DFT results

When gold on a lattice site in diamond cubic Si (#227) (1E20 defects/cc, defect charge -1, free-carrier scattering off) is calculated with r2SCAN + T-matrix and Boltzmann transport (remark: this method missed its lab check on dopants that give free carriers; rough, as its electronic state depends on the k-points; sensitive to a small gap between the defect's levels), the drop in κ_lat at room temperature is 74 % and the Δ(1/κ) at room temperature is 17 m K/kW.

When Mo on Si's site in 3C-SiC (F-43m) (neutral, 2 unpaired electrons, 1e20 defects/cm³) is calculated with HSE06 (partly with r2SCAN force constants) + T-matrix and Boltzmann transport (remark: the same calculation in r2SCAN missed its lab check; leaves out scattering by the defect's spin or reorientation; may not be converged in the phonon mesh; from a small supercell, whose images affect the defect strongly), the drop in κ_lat at room temperature is 59 % and the Δ(1/κ) at room temperature is 2.6 m K/kW.

We ran HSE06 (partly with r2SCAN force constants) + T-matrix and Boltzmann transport on substitutional platinum on the aluminum site in wurtzite AlN (charge state 0, 3 unpaired spins, defect concentration 1e20 cm⁻³, isotropic average) (remark: the same calculation in r2SCAN missed its lab check; leaves out scattering by the defect's spin or reorientation) and found that its drop in κ_lat at room temperature is 64 % and its Δ(1/κ) at room temperature is 5.3 m K/kW.

We ran PBEsol (partly with r2SCAN force constants) + T-matrix and Boltzmann transport on a vacancy on P's site in zinc-blende AlP (F-43m) (charge +3, no free-carrier scattering, 1e20 defects/cm³) (remark: the same calculation in r2SCAN missed its lab check on dopants that give free carriers; the defect's scattering is probably a little low; a lower structure may have been missed; this charge state may not be the stable one) and found that its drop in κ_lat at room temperature is 62 % and its Δ(1/κ) at room temperature is 20 m K/kW.

We ran PBEsol (partly with r2SCAN force constants) + T-matrix and Boltzmann transport on a hydrogen interstitial defect in AlSb (#216) (1E20 defects/cc, defect charge -1, free-carrier scattering off) (remark: the same calculation in r2SCAN missed its lab check on dopants that give free carriers; the defect's scattering is probably a little low) and found that its drop in κ_lat at room temperature is 43 % and its Δ(1/κ) at room temperature is 18 m K/kW.

When substitutional gadolinium on the aluminum site in α-Al2O3 (#167) (direction-averaged, at a neutral defect density of 1e20 cm^-3) is calculated with PBEsol (partly with r2SCAN force constants) + T-matrix and Boltzmann transport (remark: the same calculation in r2SCAN missed its lab check; may not be converged in the phonon mesh), the drop in κ_lat at room temperature is 35 % and the Δ(1/κ) at room temperature is 15 m K/kW.

We ran r2SCAN + T-matrix and Boltzmann transport on a nickel interstitial defect in α-Ge (neutral defects at 1e20 cm⁻³) (remark: this method missed its lab check; rough, as an atom is too loosely held to be harmonic) and found that its drop in κ_lat at room temperature is 32 % and its Δ(1/κ) at room temperature is 7.7 m K/kW.

When substitutional phosphorus on the zinc site in ZnInGaO4 (#160) (ordered structure, charge state +3, phonon-carrier scattering neglected, defect concentration 1×10²⁰ cm⁻³, directionally averaged) is calculated with PBEsol (partly with r2SCAN force constants) + T-matrix and Boltzmann transport (remark: the same calculation in r2SCAN missed its lab check on dopants that give free carriers; the defect's scattering is probably a little low; the real, disordered material conducts heat much less well; probably a little high, from the phonon mesh), the drop in κ_lat at room temperature is 30 % and the Δ(1/κ) at room temperature is 19 m K/kW.

We ran r2SCAN + T-matrix and Boltzmann transport on Cr on Mg's site in MgO (Fm-3m) (charge +1, 3 unpaired electrons, no free-carrier scattering, 1e20 defects/cm³) (remark: this method missed its lab check on dopants that give free carriers; the defect's scattering is probably a little low; leaves out scattering by the defect's spin or reorientation) and found that its drop in κ_lat at room temperature is 9.3 % and its Δ(1/κ) at room temperature is 1.9 m K/kW.

We ran PBEsol (partly with r2SCAN force constants) + T-matrix and Boltzmann transport on Sb on Zn's site in wurtzite ZnO (P63mc) (charge +3, no free-carrier scattering, 1e20 defects/cm³, averaged over directions) (remark: the same calculation in r2SCAN missed its lab check on dopants that give free carriers; the defect's scattering is probably a little low; the change in the bonds probably reaches beyond the atoms calculated) and found that its drop in κ_lat at room temperature is 51 % and its Δ(1/κ) at room temperature is 23 m K/kW.

When As on Sn's site in rutile SnO2 (P42/mnm) (charge +1, no free-carrier scattering, 1e20 defects/cm³, averaged over directions) is calculated with PBEsol (partly with r2SCAN force constants) + T-matrix and Boltzmann transport (remark: the same calculation in r2SCAN missed its lab check on dopants that give free carriers; the defect's scattering is probably a little low), the drop in κ_lat at room temperature is 14 % and the Δ(1/κ) at room temperature is 4.3 m K/kW.

When substitutional phosphorus on the arsenic site in zinc-blende InAs (#216) (neutral defects at 1e20 cm⁻³) is calculated with HSE06 (partly with r2SCAN force constants) + T-matrix and Boltzmann transport (remark: the same calculation in r2SCAN missed its lab check), the drop in κ_lat at room temperature is 8.9 % and the Δ(1/κ) at room temperature is 3.6 m K/kW.

When In on Be's site in wurtzite BeO (P63mc) (charge -1, no free-carrier scattering, 1e20 defects/cm³, averaged over directions) is calculated with r2SCAN + T-matrix and Boltzmann transport (remark: this method missed its lab check on dopants that give free carriers; the defect's scattering is probably a little low), the drop in κ_lat at room temperature is 72 % and the Δ(1/κ) at room temperature is 7.2 m K/kW.

We ran HSE06 (partly with r2SCAN force constants) + T-matrix and Boltzmann transport on an iron interstitial defect in zinc-blende BN (1E20 defects/cc, defect charge +2, free-carrier scattering off) (remark: the same calculation in r2SCAN missed its lab check on dopants that give free carriers; the defect's scattering is probably a little low; from a small supercell, whose images affect the defect strongly; rough, as a distortion around the defect is nearly unstable) and found that its drop in κ_lat at room temperature is 77 % and its Δ(1/κ) at room temperature is 3.8 m K/kW.

We ran r2SCAN + T-matrix and Boltzmann transport on substitutional gold on the indium site in bixbyite In2O3 (#206) (In position of site symmetry S6, defect charge +2, defect density 1E20/cm³, electron-phonon scattering not included) (remark: this method missed its lab check on dopants that give free carriers; the defect's scattering is probably a little low) and found that its drop in κ_lat at room temperature is 9.2 % and its Δ(1/κ) at room temperature is 7.6 m K/kW.

When C on O's site in β-Ga2O3 (C2/m) (threefold (two tetrahedral Ga neighbors) O site, charge +4, C relaxed off the site, like an interstitial beside a vacancy, no free-carrier scattering, 1e20 defects/cm³, averaged over directions) is calculated with HSE06 (partly with r2SCAN force constants) + T-matrix and Boltzmann transport (remark: the same calculation in r2SCAN missed its lab check on dopants that give free carriers; the defect's scattering is probably a little low; probably a little high, from the phonon mesh; rough, as an atom is too loosely held to be harmonic), the drop in κ_lat at room temperature is 52 % and the Δ(1/κ) at room temperature is 67 m K/kW.

When cadmium on a lattice site in diamond (C) (1E20 defects/cc, defect charge -2, free-carrier scattering off) is calculated with HSE06 (partly with r2SCAN force constants) + T-matrix and Boltzmann transport (remark: the same calculation in r2SCAN missed its lab check on dopants that give free carriers; from a small supercell, whose images affect the defect strongly), the drop in κ_lat at room temperature is 81 % and the Δ(1/κ) at room temperature is 1.6 m K/kW.

When substitutional molybdenum on the hafnium site in m-HfO2 (defects of charge +2 at 1×10²⁰ cm⁻³, no scattering by free electrons or holes, mean over crystal directions) is calculated with PBEsol (partly with r2SCAN force constants) + T-matrix and Boltzmann transport (remark: the same calculation in r2SCAN missed its lab check on dopants that give free carriers; the defect's scattering is probably a little low; the host's anharmonic force constants fit less well than usual), the drop in κ_lat at room temperature is 11 % and the Δ(1/κ) at room temperature is 9.0 m K/kW.

We ran PBEsol (partly with r2SCAN force constants) + T-matrix and Boltzmann transport on Si on P's site in zinc-blende BP (F-43m) (charge -1, no free-carrier scattering, 1e20 defects/cm³) (remark: the same calculation in r2SCAN missed its lab check on dopants that give free carriers; the change in the bonds probably reaches beyond the atoms calculated) and found that its drop in κ_lat at room temperature is 7.6 % and its Δ(1/κ) at room temperature is 0.17 m K/kW.

We ran HSE06 (partly with r2SCAN force constants) + T-matrix and Boltzmann transport on Al on B's site in cubic BAs (F-43m) (neutral, 1e20 defects/cm³) (remark: the same calculation in r2SCAN missed its lab check) and found that its drop in κ_lat at room temperature is 88 % and its Δ(1/κ) at room temperature is 4.4 m K/kW.

When substitutional arsenic on the gallium site in 3C-GaP (1E20 defects/cc, defect charge +2, free-carrier scattering off) is calculated with r2SCAN + T-matrix and Boltzmann transport (remark: this method missed its lab check on dopants that give free carriers; the defect's scattering is probably a little low), the drop in κ_lat at room temperature is 22 % and the Δ(1/κ) at room temperature is 2.8 m K/kW.

We ran r2SCAN + T-matrix and Boltzmann transport on substitutional titanium on the aluminum site in zinc-blende AlAs (1E20 defects/cc, defect charge +1, free-carrier scattering off) (remark: this method missed its lab check on dopants that give free carriers; the defect's scattering is probably a little low) and found that its drop in κ_lat at room temperature is 55 % and its Δ(1/κ) at room temperature is 12 m K/kW.

When substitutional vanadium on the germanium site in zinc-blende Ge0.5Si0.5 (#216) (ordered cell, 1 × 10²⁰ defects per cm³, each with charge -1 and 2 unpaired electrons, no phonon scattering by free carriers) is calculated with HSE06 (partly with r2SCAN force constants) + T-matrix and Boltzmann transport (remark: the same calculation in r2SCAN missed its lab check on dopants that give free carriers; leaves out scattering by the defect's spin or reorientation; from a small supercell, whose images affect the defect strongly; the real, disordered material conducts heat much less well), the drop in κ_lat at room temperature is 59 % and the Δ(1/κ) at room temperature is 11 m K/kW.

When substitutional yttrium on the indium site in cubic InP (#216) (neutral defects at 1e20 cm⁻³) is calculated with r2SCAN + T-matrix and Boltzmann transport (remark: this method missed its lab check), the drop in κ_lat at room temperature is 57 % and the Δ(1/κ) at room temperature is 21 m K/kW.